Calculated properties

We ran r2SCAN+rVV10 on SiMe2Cl2 adsorbed on Si(111), with one H on each top Si atom (molecular adsorbate, areal density 0.87 nm⁻²) and found that its shortest nonbonded distance from adsorbate Cl to surface H is 3.11 Å.